Calculated properties

Formula, Space group, System, Theory, Configurational energy relative to the ordered Cm structure containing 20% unlike pairs [meV atom⁻¹]
WV₂O₈, "P1, triclinic", "ordered, space group P1, 30% unlike pairs", PET-OMat-S (machine-learned potential), 34.94